First-principles data

compound	system	functional	result
gaseous ScCl3(OH2)⁺	doublet, cation of: aquatrichloroscandium	ωB97X-D3(BJ)	smallest scandium–chlorine internuclear separation (central atom to ligand) 2.216 Å; maximum Sc–Cl distance (central atom to ligand) 2.365 Å; Sc–O distance 2.136 Å; smallest angle between two Sc–Cl bonds at the same Sc atom 68 degrees; ∠(Cl–Sc–Cl)_max 126 degrees; θ_min(Cl–Sc–O) 105 degrees
gaseous ScCl3(py)	py: pyridine	PBE0-D3(BJ)	d_min(Sc-Cl), central atom to ligand 2.299 Å; largest Sc-Cl separation between central Sc and a ligand Cl 2.309 Å; distance from the central Sc to the ligand N atom 2.229 Å; intrinsic atomic orbital (IAO) charge of the central Sc atom 1.24 e; Bader charge of the central Sc atom 2.00 e